First-principles data

compound, space group, theory, formation energy [eV per atom]
Fe4O5, #63, r2SCAN+U, -1.54
Pd2HgTe, #187, r2SCAN+rVV10, -0.21
TaSeS, #156, DFT-LDA, -1.00
In3I2Cl, #12, r2SCAN+rVV10, -0.67